Crystal  Case  Functional  CQ(¹³⁷Ba) [MHz]  Nuclear quadrupole coupling asymmetry η  Voronoi spin population of the atom [electrons]  Site-projected net spin of s character (PAW sphere) [electrons]  net p-electron spin within the atom's projector augmented-wave sphere [electrons]  d-orbital spin population in the atom's PAW sphere [electrons]
baddeleyite-type hafnium(IV) oxide  vacancy on the O sublattice complexed with Ba replacing Hf, charge -1, spin 1/2, on the O site with 3 Hf at a mean 2.08 Å, about C1 symmetry, nucleus: Ba with 8 O at 2.38 to 3.37 Å, part of the defect, 3.54 Å from the atom with the most spin  HSE06  -122  0.81  0.169  0.012  0.022  0.058